Crystal & Space group & Functional & Result \\
\hline
Zr6MoBi2 & P-62m & r2SCAN & elastic constant (C11) 159 GPa; elastic constant (C12) 102 GPa; elastic constant (C13) 71.2 GPa; elastic constant (C33) 151 GPa; elastic constant (C44) 65.7 GPa \\
lutetium chromium oxide LuCrO2 & P2/c & r2SCAN+U & electrons per atom (filled shells, Lu 5d) 1.3; band centre from the valence band top (filled shells, Lu 5d) -4.90 eV; electrons per atom (filled shells, Lu 4f) 14; band centre from the valence band top (filled shells, Lu 4f) -3.78 eV; electrons per atom (filled shells, Cr 3d) 4.7; band centre from the valence band top (filled shells, Cr 3d) -1.37 eV \\
Ca2IrSb2 & C2/m & r2SCAN+rVV10 & calculated band gap 0.00 eV \\
Li2CeI6 & P-31m & r2SCAN+rVV10 shifted to the HSE06 gap & refractive index at long wavelengths 2.23; electronic permittivity 4.99; refractive index at 589 nm 2.90; birefringence at long wavelengths 0.054; birefringence at 589 nm 0.150; onset of direct absorption at 1 per μm 2.08 eV \\